Computed values

GeSiN2O (P21), (001) surface, 4.8 Å film
functional: HSE06
calculated smallest direct gap: 4.211 eV

Si₆C₅Ge (Pmm2), neutral vacant C site (site 1 of 3), 48-site supercell
functional: PBEsol
density of states N(E) averaged over approximately E_F ± 0.4 eV: 0.086 states/eV per atom

ZrGeSi₄N₈ (Pm)
functional: GFN1-xTB (tight binding)
remark: doubtful
electron effective mass: 5.81 m₀

TiHfN (Cmmm), substitutional B on the N site (next to 4 Hf and 2 Ti), sublattice concentration 1/8
functional: PBE
density of states N(E) averaged over approximately E_F ± 0.4 eV: 0.514 states/eV per atom

VSn2 (Fddd)
functional: PBE
calculated E_gap: 0.00 eV

SnGa₄O₈ (C2/m), substitutional Al on the Ga site (4-fold site), sublattice concentration 1/8
functional: r²SCAN+rVV10
calculated max. energy gap near E_F: 2.977 eV
calculated ε(lowest unoccupied) − ε(highest occupied): 2.977 eV

Pb₃SiC₂, substitutional F on the C site (4-fold site) in a sheet, sublattice concentration 1/8
functional: PBE
remark: doubtful
density of states N(E) averaged over approximately E_F ± 0.4 eV: 0.318 states/eV per atom

Cd2HgSe3 (P3m1)
functional: PBEsol
bulk elastic modulus: 52 GPa

O1-TiLiS₂(101̄0) slab, 5.9 Å thick film
functional: PET-OMat-S (machine-learned potential)
surface energy per unit area: 0.56 J/m^2

fcc In(001) slab, 16.4 Å thick film
functional: PBE
E_vac − E_F: 3.66 eV
observed: In (phase not stated): work function = 4.12 eV (polycrystal or average over low-index faces)

AlInPAs (R3m)
functional: PET-OMat-S+D3(BJ) (machine-learned potential)
volume per atom: 24.1 Å³/atom

YCI (C2/m), 2D form, 2 monolayers
functional: LDA
cleavage energy: 0.13 J/m^2

WNbS₂Se₂ (P6̄m2), substitutional Te on the Se site, sublattice concentration 1/8
functional: PBE+D3(BJ)
substitutional energy: 0.76 eV

AlInHgO₄(112̄0) slab (R3m), 8.4 Å thick film
functional: PBE
surface energy per unit area: 0.57 J/m^2

InGa2Al2Sb5 (R3m), (11-20) surface, 8.9 Å film
functional: LDA
electron affinity χ: 4.10 eV

wurtzite CdS
functional: PBE
a: 4.203 Å
unit-cell parameter c: 6.840 Å
observed: a = 4.14 Å

wurtzite SiGe(101̄0) slab, H-terminated 10.2 Å slab
functional: PBEsol
VBM depth below vacuum: 4.38 eV

Al₂GaInO₆ (R3), substitutional Si on the In site, sublattice concentration 1/4
functional: PBE
a: 5.038 Å
unit-cell parameter c: 13.48 Å
⟨d⟩ from the doped site to its 6 NNs: 1.875 Å
ΔV_atom/V_atom: -1.297 %

Al₃As₂Sb(112̄0) slab (P3m1), 4.1 Å thick film
functional: HSE06@PBE
VBM depth below vacuum: 5.82 eV

Si2CGe (Pmn21), (100) surface, 3.4 Å film
functional: PET-OMat-S (machine-learned potential)
surface energy per unit area: 0.83 J/m^2

Bi₂O₂Se(101) slab (I4/mmm), 11.1 Å thick film
functional: PBEsol
electron affinity χ: 3.28 eV

beta-Ge3N4 (P63/m), (0001) surface, 4.6 Å film
functional: PBE
electron affinity χ: 5.60 eV

orthorhombic tridymite (SiO2) (C2221), (110) surface, 4.4 Å film
functional: PBEsol+D3(BJ)
remark: doubtful: it includes the strain energy of another functional's geometry
surface energy per unit area: 0.67 J/m^2
observed: SiO2 (amorphous): mean surface energy = 0.259 J/m² (296 K, surface enthalpy, dried precipitated silica gel, heat of solution calorimetry)

IrRu(001) slab (Pmmn), 19.0 Å thick film
functional: PBE
E_vac − E_F: 4.78 eV